Calculated properties

crystal; symmetry; system; functional; remark; result
4H-SiC; P6₃mc; Ga dopant on a C site (Ga_{C}), 4H polytype, C(h) site, neutral charge state, 1 unpaired electron; DFT (PBEsol); rough, as its electronic state depends on the k-points; "dNN(Ga–Si) 2.16 Å; separation of gallium from its 2nd nearest neighbouring silicon atom 2.17 Å; 3rd to 4th shortest Ga–Si interatomic distance 2.17 Å"
Ge; Fd3̄m; ordered alloy with Mg substituting for 1 of 16 Ge atoms, neutral Ge₁₅Mg supercell, space group F4̄3m, uniaxial tension along [111], all other stress components relaxed; DFT (r2SCAN); -; "ΔV/V0 at 1% tensile strain 0.5 %; ΔV/V0 at 2.5% tensile strain 1.2 %; ΔV/V0 at 5% tensile strain 2.3 %; ΔV/V0 at 7.5% tensile strain 3.7 %; ΔV/V0 at 10% tensile strain 5.4 %; ΔV/V0 at 12.5% tensile strain 7.2 %"
α-cristobalite SiO₂(101) surface with 4.9 single silanol groups per nm²; -; band of the O-H stretch of hydrogen-bonded OH bonded to Si (one mode per cell) at the reacting site after the step O-SiMe3* + AlMe2(OiPr) → O-AlMe(OiPr)* + SiMe4 (earlier: SiMe3(NMe2) binds at O-H and loses NMe2 as HNMe2), computational cell 1.6 nm² in area; DFT (PBEsol); the product may have lower forms; mean bond length ⟨r⟩ of the stretching bonds 1.037 Å
SiH₂Cl₂* → SiH₂Cl* + Cl* on Ni/Si-terminated NiSi(111) with 1.9 Me-amd per nm²; -; 1.54 nm² cell, Me-amd: N,N'-dimethylacetamidinate; rev-vdW-DF2; "this method missed its lab check on clean surfaces' barriers; the layer rearranges into a higher form than its reference, and a lower one may exist; the search may have missed a lower arrangement of the layer; getting through the layer probably has a higher barrier; an earlier saddle may be higher; the top lies below the separated reactants or products"; Ea,rev (from separately adsorbed products) 0.98 eV
wurtzite AlN; P6₃mc; Sb dopant on a N site (Sb_{N}), total magnetization (μB): 2 for q = +2, 1 for q = +1; hybrid DFT (HSE06); "the spin is unsure; such values missed their lab check"; "relaxation energy in charge state +2, from the equilibrium geometry of charge state +1 0.63 eV; Huang–Rhys factor on the q = +2 potential energy surface, starting from the q = +1 structure 11; energy of the effective phonon mode at charge +2, 1D configuration coordinate for the +2/+1 transition 46 meV; relaxation energy in charge state +1, from the equilibrium geometry of charge state +2 0.68 eV; Huang–Rhys factor on the q = +1 potential energy surface, starting from the q = +2 structure 12; energy of the effective phonon mode at charge +1, 1D configuration coordinate for the +2/+1 transition 48 meV"
single Cu adatom on Al(111) with 0.25 ML Mn substituted into the top layer; -; -; DFT (PBEsol); "the adatom is metastable, as it's lower once it enters or rearranges the surface; the adatom is partly embedded, or the surface buckles under it; the added element's arrangement is assumed"; energy change on exchange with a surface atom -0.065 eV
Si–O bond cleavage in the titanium silicate cluster model SiF₃–OTi(OH)₃ by F⁻ in aqueous solution; -; with 3 extra explicit water molecules and 1 M etchant, via an associative route; r2SCAN-D4/SMD//B3LYP-D4; "this method missed its lab check; the metal has fewer neighbors than in many solids, so may react far more easily than its film; the metal may hold too few waters; forms with a further bridge, which can be much lower, were left out"; "Gibbs free energy of activation ΔG‡ at 25 °C for the greatest climb from the reactants or any previously reached minimum 51.6 kJ mol⁻¹; log10 k (Eyring, per bond, k in s⁻¹, 25 °C, 1 M etchant) 3.7"
amorphous Ga2O3; -; "O atom (bonded to 3 Ga; 2.76 Å from the defect) at an O vacancy (charge +2; the missing O was bonded to 3 Ga; nearest metals Ga at 1.7 Å, Ga at 2.0 Å, Ga at 2.8 Å, Ga at 3.3 Å and Ga at 3.3 Å)"; LAK on r2SCAN geometries; "such values missed their lab check; a learned potential made the glass; includes a lasting rearrangement of the glass"; ¹⁷O quadrupole coupling constant (C_Q) 3.71 MHz
amorphous gallium zinc oxide with an atomic Ga:Zn ratio of 5:1; -; Ga atom (bonded to 4 O at 1.83 to 1.84 Å), quenched structure 6, no defects; r2SCAN with semicore states; "such values missed their lab check; a learned potential made the glass"; NQCC C_Q for Ga-71 12.5 MHz
Pt; Fm-3m; W on Pt's site at the 1/2⟨110⟩ 60° dislocation, Burgers vector 1/2⟨110⟩, line along ⟨110⟩, glide plane (111), one defect per 8.3 Å of line; RPBE on PBEsol geometries; "the same calculation in r2SCAN missed its lab check in other metals; only the best place tried, as it's hardly bound or is repelled"; binding energy to the dislocation (positive = attractive) -0.01 eV
AlAs (F-43m) with Be on 6.25% of the Al sites (1.4×10²¹ cm⁻³); -; periodic array of neutral dopants, at the undoped r2SCAN lattice, no spin-orbit coupling; LAK on r2SCAN geometries; not checked against measurements; "EF depth below EV (undoped host in the RBA, same hole density p) 0.231 eV; DOS(EF) of the pristine host under equivalent rigid-band hole doping 8.9e+21 per eV per cm³"
bare RuO2(110); -; ordered monolayer of the alcohol C12H26O (R-OH → RO* + H*, R = dodecyl, H* on a surface anion); optB88-vdW on rev-vdW-DF2 geometries; "this kind of calculation missed its lab check; r2SCAN+rVV10's magnetism here may be an artefact; at one density or more, protons moved, so the layer isn't quite the equation's product; at one density or more, without spin, though the layer may be magnetic"; most favourable monolayer density in terms of energy per molecule (of 2.55, 3.4 and 5.1) 2.55 molecules/nm²
C2/m β-Ga₂O₃ with 8.33% V-for-Ga substitution (3.2×10²¹ dopants per cm³); -; ordered array of neutral impurities, 6 nearest-neighbor O, pure host's r2SCAN lattice, spin-orbit coupling neglected; HSE06 on r2SCAN geometries; not checked against measurements; "calculated mean energy of the majority-spin V d level in the gap above the valence band edge 1.54 eV; calculated E_min(V d, majority spin, gap) − E_VBM 1.33 eV; calculated upper edge of the majority-spin V d in-gap level relative to the VBM 1.73 eV; occupation of the majority-spin V d level in the band gap 100 %; vanadium share of the majority-spin V d band in the band gap 81 %"
rearranged form of fluorinated monoclinic HfO2(-111), with F, then modified (O replaced by 2 F: 4.6 per nm²); -; recoil ejection of HfF4 from the surface, kick along the outward normal to the group HfF4 as a whole with ligands that it shared with its neighbours, which has 2 Hf-F and 2 F-Hf bonds to the surface and whose Hf lies 1.26 Å below the highest atom, 1.31 nm² cell at 0 K; RPBE on r2SCAN geometries; not checked against measurements; energy required to fully detach neutral HfF₄ without re-optimisation of either fragment 3.96 eV
gaseous SiF3(SH); -; name: trifluoro(sulfanyl)silane; G0W0@ωB97X-D3(BJ)//ωB97X-D3(BJ); -; "binding energy of occupied level 1, counted from the highest, with levels of like energy grouped 11.2 eV; binding energy of occupied level 2, counted from the highest, with levels of like energy grouped 13.3 eV; binding energy of occupied level 3, counted from the highest, with levels of like energy grouped 15.3 eV; binding energy of occupied level 4, counted from the highest, with levels of like energy grouped 15.9 eV; binding energy of occupied level 5, counted from the highest, with levels of like energy grouped 16.3 eV; binding energy of occupied level 6, counted from the highest, with levels of like energy grouped 16.5 eV"
amorphous indium zinc oxide with an atomic In:Zn ratio of 1:3; -; "O atom (bonded to 2 In and 2 Zn; 3.18 Å from the defect) at an O vacancy with one H 3.4 Å away (charge -1; as H on metal; the missing O was bonded to 3 In and 1 Zn; the metals nearest to the vacant site are In at 1.7 Å, Zn at 2.0 Å, Zn at 2.2 Å, Zn at 2.7 Å and Zn at 3.0 Å)"; LAK on r2SCAN geometries; "such values missed their lab check; a learned potential made the glass; it may ionize in a larger cell; metals trap two of the electrons, and in HSE06 such forms are almost never as stable as charge +1"; ¹⁷O quadrupole coupling constant (C_Q) 2.96 MHz
α-Al₂O₃; R3̄c; Cu interstitial (Cuᵢ), charge state +1; r2SCAN + T-matrix; "not checked against measurements; the defect's scattering is probably a little low; a charged defect's resonance can depend on the cell's size; rough, as an atom is too loosely held to be harmonic"; lowest resonance frequency in phonon scattering from the phase shifts, including broad resonances 1.7 THz
SiHI₂–H bond-breaking step SiH₂I₂* → SiHI₂* + H* on Ni-terminated δ-Ni₂Si(100) (b < a < c) with 5.7 I nm⁻² preadsorbed; -; slab area 1.05 × 10⁻¹⁴ cm² per cell; rev-vdW-DF2; this method missed its lab check on clean surfaces' barriers; "Ea,rev (from separately adsorbed products) 0.63 eV; transition-state energy relative to the gas-phase reactant -0.91 eV; transition-state energy relative to that on the clean surface, both referenced to the gas phase 1.56 eV"
zero-bias MIM junction of FE Hf₀.₅Zr₀.₅O₂(001) (Pca2_1) with Mo(110) on both sides; -; 8 cation monolayers, ordered alloy, bcc Mo electrodes strained to the film's in-plane lattice, abrupt single-domain, P up relative to a cubic fluorite reference, one H added between cation planes 6 and 7 numbered from the bottom, 1 per 79 Å², neutral supercell; LDA on r2SCAN+rVV10 geometries; "not checked against measurements; includes a change in the film far from the defect"; added-H formation energy with H₂ at 0 K as reference, no corrections 0.79 eV
cubic Y₂O₃; -; native O interstitial (Oᵢ), charge +2, C1 symmetry, local vibrational mode: the highest of 2; DFT (r2SCAN); its lab check passed, but had no case like this; harmonic wavenumber shift Δν on substituting ¹⁸O for ¹⁶O at the defect's oxygen site -26.4 cm-1
gas-phase ion-pair formation e⁻ + SeMe(OtBu) → Se(OtBu)⁻ + CH3⁺ + e⁻; -; -; ωB97M-V//ωB97X-D3(BJ); not checked against measurements; thermochemical onset at 0 K 10.46 eV
reaction of [RhCl₂(H₂O)₄]⁺ with Cl⁻ in water to give dissolved [RhCl₃(H₂O)₃] and H₂O; -; -; ωB97M-V/SMD//B3LYP-D4 with no outer waters; "this method missed its lab check; the method's mean absolute error on like measurements is 9.3 log units"; "log10 of the complex formation constant at 25 °C 10.2; ΔG°_rxn(25 °C) -58.3 kJ mol⁻¹"
amorphous gallium zinc oxide with an atomic Ga:Zn ratio of 1:1; -; "Ga atom (bonded to 4 O; 2.82 Å from the defect) at an O vacancy holding one H (charge +1; as H on metal; the missing O was bonded to 3 Ga; nearest metals Ga at 1.9 Å, Ga at 2.4 Å, Ga at 2.8 Å, Zn at 2.9 Å and Zn at 3.4 Å)"; LAK on r2SCAN geometries; "such values missed their lab check; a learned potential made the glass"; NQCC C_Q for Ga-71 -19.9 MHz
Al(iPr-amd) adsorbed on Al/Cu-terminated θ-CuAl2(101); -; iPr-amd: N,N'-diisopropylacetamidinate; RPBE//rev-vdW-DF2; the same calculation in rev-vdW-DF2 missed its lab check; formation energy relative to Al(s), CH₄(g), NH₃(g) and H₂(g) 7.60 eV
gas-phase reaction MoO2(acac)2 + SiH3NHSiH3 → MoO2(N(SiH3)2)(acac) + Hacac; -; "second reactant: a molecular model of an imide bridge; surface modeled: silicon nitride; Hacac: acetylacetone (enol), acac: acetylacetonate"; transition-state theory with Eckart tunneling on ωB97M-V//ωB97X-D3(BJ) (ωB97X-V for some structures); not checked against measurements; "log10 of the high-pressure-limit rate constant (cm³ molecule⁻¹ s⁻¹) at 100 °C -19.1; log10 of the high-pressure-limit rate constant (cm³ molecule⁻¹ s⁻¹) at 200 °C -18.4; log10 of the high-pressure-limit rate constant (cm³ molecule⁻¹ s⁻¹) at 300 °C -17.9; log10 of the high-pressure-limit rate constant (cm³ molecule⁻¹ s⁻¹) at 400 °C -17.5"
a-HfO₂ on monolayer MoS₂; -; "Mo atom (bonded to 5 S at 2.38 to 2.40 Å and 1 Cl at 2.47 Å; bonded to the added Cl; 3.1 Å into the monolayer MoS2 from the interface) at Cl on S's site with added H (charge +1; spin moment 1 μB; 0.6 Å into the monolayer MoS2 from the interface) in a stack"; HSE06 on HSE06+D3(BJ) geometries; one small model of the interface; IAO atomic charge of molybdenum in the electronic ground state 0.43 e
O-site N with added H close to the a-Al₂O₃/a-InGaZnO₄ interface; -; 0.6 Å from interface 2 on the amorphous InGaZnO₄ side; hybrid DFT (HSE06); "one site in one model; the passivant doesn't stay bonded at the defect"; "net spin moment of the cell at charge +1 1 μB; largest atomic Hirshfeld spin population, on N, charge state +1 0.73 μB"
Co transport along the (112̄2)/[11̄00] symmetric tilt grain boundary in hexagonal close-packed Ru; -; -; DFT (r2SCAN); this method missed its lab check; ΔE for moving the solute from its most stable bulk Ru site to the segregation site (negative = downhill) -0.16 eV
transition structure for gas-phase silyl-group transfer between Ti(CH₃)Cl₃ and Si₂Cl₆ to form Ti(SiCl₃)(CH₃)Cl₂ and SiCl₄; -; along the singlet reaction coordinate; ωB97X-D3(BJ); -; "Si-Cl distance (forming bond) 2.14 Å; Mayer bond index for the forming Si-Cl bond 0.91"
bilayer of GaSe-type Ga2SSe (S-Ga-Ga-Se from the bottom) on GaS with its upper layer shifted 5/6 of the cell's long diagonal from AbbA AbbA stacking; -; sites lettered from the bottom, anions in capitals, strained to a common lattice, AbbA BccB is at 1/3; r2SCAN+rVV10; not checked against measurements; "ΔE_stack w.r.t. AbbA BccB 42.00 meV per unit cell; interlayer gap Δz between the interfacial atomic planes 3.548 Å; potential step (top vacuum minus bottom vacuum) 215.2 mV"
reaction of adsorbed SiH₄ with adsorbed Br to give adsorbed SiH₃ and HBr on the Si-terminated hexagonal MoSi₂(101̄1) surface; -; -; RPBE//rev-vdW-DF2; the surface itself rearranges; ΔE‡ from the separately adsorbed reactants 1.83 eV
SiO₂/Si(111); -; "O atom (bonded to 2 Si at 1.59 to 1.78 Å with an angle of 120°; 2.3 Å from the defect's centre; 5.8 Å into the amorphous SiO2 from the other interface) at interstitial H (charge -1; 6.0 Å into the amorphous SiO2 from the interface) in a stack"; PBEsol ΔSCF on HSE06 geometries; "atoms' shifts narrowly missed their lab check; one small model of the interface"; "O 1s core-level shift with respect to the mean binding energy in the interior of a-SiO₂ without the defect -2.41 eV; O 1s ΔBE (initial-state part, ref. mean BE inside a-SiO₂ without the defect) -1.97 eV; O 1s final-state shift, referenced to the mean peak position in the interior of the pristine amorphous SiO₂ -0.44 eV"